Calculated properties

Mg2Ir3Sb (P-3m1) was studied in DFT-r2SCAN, where its energy of formation equals -0.35 eV per atom.
Within r2SCAN+SOC, CaPb3Cu4As4F4 (I4mm) (remark: doubtful: it includes the strain energy of another functional's geometry) is found to have an energy of formation of -1.13 eV per atom.
Hf5In (P-62m) was studied in DFT-r2SCAN, where its energy of formation equals -0.09 eV per atom.
RhAl3 (P63/mmc) was studied in MS0 (remark: doubtful: it includes the strain energy of another functional's geometry), where its energy of formation equals -0.70 eV per atom.
When HfSiO4 (I41/amd) is measured, the formation enthalpy is -2050.6 kJ/mol (hafnon (zircon structure), 298 K, drop solution calorimetry). Within SevenNet-l3i5 (machine-learned potential), hafnon (HfSiO4) is found to have an energy of formation of -3.19 eV per atom.
Cs2GeF2BrCl3 (Fmm2) was studied in PET-MAD-S 1.6 (machine-learned potential), where its energy of formation equals -2.04 eV per atom.
Ti5Ru (P6_3/mmc) was studied in r2SCAN-L (remark: doubtful: it includes the strain energy of another functional's geometry), where its energy of formation equals -0.16 eV per atom.
Pb4Si4Ge3C5 (Imm2) was studied in DFT-PBEsol, where its energy of formation equals 0.61 eV per atom.
Within DFT-PBEsol, TiMoGe (Pnma) is found to have an energy of formation of -0.53 eV per atom.
CoPt2Ni2 (R3m) was studied in MACE-MPA-0 (machine-learned potential), where its energy of formation equals 0.03 eV per atom.
Cd3AlGa2As3Se3 (Cm) was studied in DFT-r2SCAN, where its energy of formation equals -0.60 eV per atom.
MoVSe4 (Pmma) was studied in BEEF-vdW, where its energy of formation equals -0.62 eV per atom.
ZnAlAsS (R3m) was studied in N12 (remark: doubtful: it includes the strain energy of another functional's geometry), where its energy of formation equals -0.54 eV per atom.
YBO2Se (Cmc21) was studied in DFT-PBEsol, where its energy of formation equals -2.52 eV per atom.
Within DFT-PBEsol, ZrIn2Ga (I4/mmm) is found to have an energy of formation of -0.39 eV per atom.
In2Ga2Se5Te (Cm) was studied in rVV10, where its energy of formation equals -0.42 eV per atom.
Within r2SCAN-L, VP4 (C2/m) (remark: doubtful: it includes the strain energy of another functional's geometry) is found to have an energy of formation of -0.34 eV per atom.
A sheet of SnTaVS6 (Cm) (1 layer) was studied in r2SCAN+D3(BJ), where its energy of formation equals -0.89 eV per atom.
Ba2Sn3O8 (C2/m) was studied in PBEsol+D3, where its energy of formation equals -2.30 eV per atom.
Hf4TiV2N7 (R3m) was studied in DFT-HSE06 (remark: not the ground state; doubtful), where its energy of formation equals -1.52 eV per atom.
Mg4Ir2GeSi (P-6m2) was studied in DFT (LDA) (remark: doubtful: it includes the strain energy of another functional's geometry), where its energy of formation equals -0.53 eV per atom.
Cs2TlCl5 (I4mm) was studied in PET-OMAD-S+D3(BJ) (machine-learned potential), where its energy of formation equals -1.53 eV per atom.
Within DFT (LDA), TaNbAu (Ima2) (remark: doubtful: it includes the strain energy of another functional's geometry) is found to have an energy of formation of 0.10 eV per atom.
Experiment gives SiO2 (α) a formation enthalpy of -910.7 kJ/mol, or -3.146 eV/atom (single crystal, 298.15 K, calorimetry). β-tridymite SiO2 (P63/mmc) was studied in DFT-PBEsol, where its energy of formation equals -2.87 eV per atom.
Within OFR2, Sc8Te3Se5 (Imm2) (remark: doubtful: it includes the strain energy of another functional's geometry) is found to have an energy of formation of -1.51 eV per atom.
Y4Ga2N (I4/mmm) was studied in r2SCAN+D3(BJ)+SOC (remark: doubtful: it includes the strain energy of another functional's geometry), where its energy of formation equals -0.99 eV per atom.
YbPd2 (Fd-3m) was studied in DFT-r2SCAN (remark: doubtful: two programs disagree under PBEsol), where its energy of formation equals -0.93 eV per atom.
Au3In4Sb2 (Immm) was studied in PET-OMAD-S (machine-learned potential), where its energy of formation equals -0.15 eV per atom.
Within DFT-r2SCAN, Cd5STe2Se2 (C2/m) is found to have an energy of formation of -0.53 eV per atom.
When Ag2GeS3 (Cmc21) is measured, the formation enthalpy is -198 kJ/mol, or -0.342 eV/atom (298 K, EMF). Ag2GeS3 (Cc) was studied in BEEF-vdW (remark: doubtful: it includes the strain energy of another functional's geometry), where its energy of formation equals -0.26 eV per atom.
Nb2Mn2FeAl (Cmcm) was studied in MS1 (remark: doubtful: it includes the strain energy of another functional's geometry), where its energy of formation equals -0.21 eV per atom.
Within DFT-HSE06, YSc3O6 (Pmn21) is found to have an energy of formation of -3.53 eV per atom.